Calculations on the (110) face of MnWTa2 (Fm-3m) (11.1 Å slab) with GGA-PBEsol yield a total magnetic moment per atom of 0.19 μB per atom.

With HSE06+D3, we obtain for an atomically thin sheet of VTeI (P2_1/m) (2L) a total magnetic moment per atom of 0.67 μB per atom.

With LDA, we obtain for Pt4Fe (I4/m) a total magnetic moment per atom of 0.73 μB per atom.

Calculations on the (100) face of AgFeKF6 (C2) (5.9 Å slab) with GGA-PBEsol yield a total magnetic moment per atom of 0.44 μB per atom.

With r²SCAN+D3(BJ), we obtain for an atomically thin sheet of tolbachite (CuCl2) (3L) a total magnetic moment per atom of 0.33 μB per atom.

With GGA-PBEsol, we obtain for a (001)-oriented film of Co2Mn3 (thickness ≈ 9 Å, indexed as {11-21} in the underlying hexagonal cell) (remark: doubtful) a total magnetic moment per atom of 0.81 μB per atom.

With BEEF-vdW, we obtain for the (100) face of GaNiFe2 (I4/mmm) (6.9 Å slab) a total magnetic moment per atom of 1.30 μB per atom.

With GGA-PBEsol, we obtain for the (11-20) face of Al4AgCo2 (R3m) (4.2 Å slab) a total magnetic moment per atom of 0.37 μB per atom.

With AM05, we obtain for Al4Cr3 (I4/mmm) a total magnetic moment per atom of 0.27 μB per atom.

With HSE, we obtain for the (100) face of zircon-type VTmO4 (3.5 Å slab) a total magnetic moment per atom of 0.33 μB per atom.

Calculations on an atomically thin sheet of CdI2-type CoBr2 (2L) with r²SCAN yield a total magnetic moment per atom of 1.00 μB per atom.

Calculations on the (11-20) surface of MnFeCoNi (P3m1) (3.7 Å film) with GGA-PBEsol (remark: doubtful: the cells may differ in a second way, such as a distortion that only some of them made, so their differences needn't come from the stated change) yield a total magnetic moment per atom of 2.28 μB per atom.

With GGA-PBEsol, we obtain for CuFeHf2 (P4/mmm) a total magnetic moment per atom of 0.03 μB per atom.

With GGA-PBEsol, we obtain for the (100) face of CuCo7 (Imm2) (3.7 Å slab) a total magnetic moment per atom of 1.61 μB per atom.

Calculations on the (001) face of Cu8Cr (I4/mmm) (5.4 Å slab) with HSE yield a total magnetic moment per atom of 0.52 μB per atom.

With GGA-PBEsol, we obtain for the (110) face of Al2CoTa (P4/mmm) (8.0 Å slab) a total magnetic moment per atom of 0.12 μB per atom.